Calculated properties

Q: What does DFT (PBEsol) give for TiSn3S7Se (space group R3m) (-2% uniaxial strain along [0001])?
A: The strain energy is 2.303 meV per atom and the tension-positive uniaxial stress is -1.556 GPa.

Q: What does DFT (PBEsol) give for Rb3KCu2Sb2 (space group Pm, monoclinic) (uniaxial [100] strain of -3.6%, laterally clamped)?
A: The strain energy is 4.176 meV per atom and the tension-positive uniaxial stress is -1.076 GPa.